First-principles data

compound, space group, case, theory, remark, result
ordered CuIn₁.₅Al₀.₅, P4/nmm, -, DFT-r2SCAN, -, ρ_calc 7.10 g cm⁻³; energy relative to competing phases 38 meV atom⁻¹; energy of cohesion 3.18 eV atom⁻¹; Fermi-level density of states 0.29 per eV per atom
CdSeS, P2₁3, "temperature: 600, bands: hse06, carriers: holes, doping: 19", "AMSET without the carriers' screening of phonons (r²SCAN's bands fitted to HSE06's, with spin-orbit coupling)", -, μp at 600 K from AMSET 17 cm² V⁻¹ s⁻¹; AMSET-calculated p-type mobility at 600 K along the axis with the second-highest mobility 17 cm² V⁻¹ s⁻¹; relative contribution of polar optical phonons to hole scattering in the pure crystal at 600 K 98 %; polar optical phonon scattering rate of holes in the pure crystal at 600 K 192.7 per ps; AMSET carrier mobility at a p-type doping level of 10¹⁹ cm⁻³ and T = 600 K 16 cm² V⁻¹ s⁻¹; AMSET-predicted p-type electrical conductivity at a carrier density of 10¹⁹ cm⁻³ and T = 600 K 25 S/cm
LuCuO₂, R-3m, temperature: 300, DFT-HSE06, -, "lattice thermal conductivity along the most conductive direction at room temperature from the Boltzmann transport equation with HSE06 34.37 W/(m·K); average isotopically pure lattice thermal conductivity at room temperature (BTE, HSE06) 27.40 W/(m·K); proportion of heat-carrying phonon scattering due to 4-phonon interactions at room temperature (Peierls-Boltzmann equation, HSE06 hybrid functional) 9.5 %; MFP below which phonons contribute 50% of κ_lat at room temperature (HSE06, BTE) 224.8 nm; HSE06 lattice thermal conductivity in the a direction at room temperature from the phonon BTE 23.44 W/(m·K); phononic thermal conductivity κph parallel to the crystallographic b axis at room temperature from the BTE at the HSE06 level 23.44 W/(m·K)"
MnCrSe2, C2/m, -, "r²SCAN, at 300 K with vibrations", -, phonon-corrected volume V at room temperature from the r2SCAN meta-GGA 20.13 Å³ per atom
GaTiS₂, P6₃/mmc, -, DFT-r2SCAN, -, cell volume per atom 20.1 Å³ per atom
Ca₂Pt₃O₈, R-3m, temperature: 300, DFT-r2SCAN, -, "r2SCAN-BTE phonon thermal conductivity at room temperature, maximised over all directions 31.94 W/(m·K); direction-averaged phonon thermal conductivity of the isotopically pure crystal at room temperature from the Boltzmann transport equation with r2SCAN 26.86 W/(m·K); four-phonon contribution to the total scattering rate of heat-carrying phonons at room temperature (BTE, r2SCAN) 2.7 %; phonon mean free path at 50% cumulative lattice thermal conductivity at room temperature (BTE, r2SCAN) 115.1 nm; lattice thermal conductivity along the a axis at room temperature from the Boltzmann transport equation with r2SCAN 31.94 W/(m·K); BTE-calculated b-direction phonon thermal conductivity κph at room temperature in r2SCAN 31.94 W/(m·K)"
NiCr₂O₇ (nickel dichromate), I4₁/a, -, r²SCAN+U, -, rigidity modulus 14 GPa; modulus of elasticity 36 GPa
CsKHfMoN4, P213, temperature: 300, DFT-r2SCAN, -, "r2SCAN-BTE phonon thermal conductivity at room temperature, maximised over all directions 1.12 W/(m·K); direction-averaged phonon thermal conductivity of the isotopically pure crystal at room temperature from the Boltzmann transport equation with r2SCAN 1.12 W/(m·K); four-phonon contribution to the total scattering rate of heat-carrying phonons at room temperature (BTE, r2SCAN) 16.2 %; phonon mean free path at 50% cumulative lattice thermal conductivity at room temperature (BTE, r2SCAN) 12.8 nm; lattice thermal conductivity along the a axis at room temperature from the Boltzmann transport equation with r2SCAN 1.12 W/(m·K); BTE-calculated b-direction phonon thermal conductivity κph at room temperature in r2SCAN 1.12 W/(m·K)"
Ba2AuSb, Fm-3m, -, DFT-HSE06, -, computed direct gap Eg^dir 1.34 eV
ordered MgBe₄Se₄.₂₅S₀.₇₅, P-4m2, -, r²SCAN+rVV10, -, rigidity modulus 43 GPa; modulus of elasticity 109 GPa
Nb₃VO₈, P-4m2, -, DFT-r2SCAN, -, ρ_calc 5.19 g cm⁻³; energy of cohesion 6.63 eV atom⁻¹; Fermi-level density of states 0.32 per eV per atom
CuPdPt₂O₄, P2/m, -, r²SCAN+U, -, rigidity modulus 43 GPa; modulus of elasticity 120 GPa
kyanite (Al₂SiO₅), -, -, DFT-HSE06, -, magnetic moment 0.00 Bohr magnetons per atom
Rb₃TlNd₄Te₈, R-3m, -, r²SCAN+rVV10, 4f levels left out, computed Eg 1.57 eV
Sr16Al8Ta3Nb5O48, R-3m, -, DFT-HSE06, -, computed Eg 4.74 eV
CuFe2Se3, Pnma, -, DFT-r2SCAN, -, cell volume per atom 21.4 Å³ per atom
YAgO₂, P6₃/mmc, temperature: 300, DFT-r2SCAN, -, "r2SCAN-BTE phonon thermal conductivity at room temperature, maximised over all directions 25.25 W/(m·K); direction-averaged phonon thermal conductivity of the isotopically pure crystal at room temperature from the Boltzmann transport equation with r2SCAN 18.30 W/(m·K); four-phonon contribution to the total scattering rate of heat-carrying phonons at room temperature (BTE, r2SCAN) 21.3 %; phonon mean free path at 50% cumulative lattice thermal conductivity at room temperature (BTE, r2SCAN) 80.8 nm; lattice thermal conductivity along the a axis at room temperature from the Boltzmann transport equation with r2SCAN 14.59 W/(m·K); BTE-calculated b-direction phonon thermal conductivity κph at room temperature in r2SCAN 14.59 W/(m·K)"
Nb₁₉Ge₅, Pmmm, (123) slab, DFT-r2SCAN, -, work function Φ 3.83 eV
In2ClF2, I4/mmm, -, r²SCAN+rVV10, -, cell volume per atom 18.2 Å³ per atom
Ca₃Sc₂S₅, C2/m, -, r²SCAN+rVV10, -, heat of formation -2.31 eV atom⁻¹
Tl₂PdAs₄Se₆S₂, P-1, temperature: 300, Boltzmann equation in r²SCAN+rVV10, -, "direction-averaged lattice thermal conductivity κL at room temperature from dispersion-corrected r2SCAN 0.45 W/(m·K); lowest principal lattice thermal conductivity at room temperature from the phonon Boltzmann equation with r2SCAN force constants 0.28 W/(m·K); max-to-min anisotropy ratio of the phonon thermal conductivity at room temperature from r²SCAN BTE calculations 2.31; mean phonon Γ/ω at room temperature (r2SCAN BTE) 4.15 %; Wigner coherence term as a fraction of the total lattice thermal conductivity at room temperature (r2SCAN, Boltzmann transport) 25.71 %"
Ni₄Ru₂Rh, I4/mmm, -, DFT-r2SCAN, the magnetic order is undecided, magnetic moment 0.15 Bohr magnetons per atom
AuAlSnTe₄, Imma, -, HSE06+D3, -, cell volume per atom 26.9 Å³ per atom
TiW₂, I4/mmm, -, DFT-r2SCAN, -, magnetic moment 0.00 Bohr magnetons per atom
La₂IrTe, R-3m, -, DFT-r2SCAN, -, magnetic moment 0.00 Bohr magnetons per atom
Zr₆CO₂, P-31m, -, "phonons alone in r²SCAN, at 300 K", -, conduction-electron mean free path at room temperature calculated with r2SCAN plus any correction for spin-orbit interaction 1.5 nm; resistivity due to electron-phonon scattering at room temperature 133.99 micro-ohm cm
rutile-type vanadium(II) fluoride, -, temperature: 300, Boltzmann equation in r²SCAN+U, without scattering by spins, "κl,avg (300 K, phonon BTE, r2SCAN+U) 13.79 W/(m·K); lowest directional κL at room temperature (r²SCAN+U) 11.23 W/(m·K); lattice thermal conductivity anisotropy κ_max/κ_min at room temperature (r2SCAN+U) 1.7"
MoRuIrB₆, Ama2, -, DFT-r2SCAN, -, R(58.4 nm) from TDDFT 40.3 %; R(30.4 nm) from TDDFT 1.56 %; absorption length at 58.4 nm (TDDFT) 5.7 nm; absorption length at 30.4 nm (TDDFT) 16.3 nm
ordered Li₂HfW₀.₁₂₅Mo₀.₈₇₅O₆, R3, -, r²SCAN+U, -, rigidity modulus 77 GPa; modulus of elasticity 189 GPa
MgW₆O₁₂, R3, temperature: 300, "Boltzmann equation in PET-MAD, on a structure that the potential relaxed and DFT didn't", -, "orientationally averaged κph at room temperature from the BTE with MLIP force constants 9.42 W/(m·K); κph at room temperature along the most thermally conductive direction, from the BTE using a machine learning potential (MLP) 13.90 W/(m·K); smallest principal value of the MLIP-based BTE lattice thermal conductivity tensor at room temperature 7.17 W/(m·K); κL,max/κL,min at room temperature (MLIP, BTE) 1.94; mean lattice contribution to the thermal conductivity at room temperature with all elements monoisotopic (Boltzmann equation, machine-learnt potential) 9.45 W/(m·K); average phonon broadening relative to mode frequency at room temperature from the BTE with a machine-learning force field 1.39 %"
Li₄H₂Te₃, P-3m1, -, "Meep, on r²SCAN+D4 with the gap of HSE06", -, 193 nm extinction ratio as a wire-grid polarizer 31.3 dB; transmission of the wire grid at 193 nm 26 %
Ca2Al3Zr14N19, P3m1, -, "r²SCAN, from the optical spectrum", -, Drude plasma frequency 5.00 eV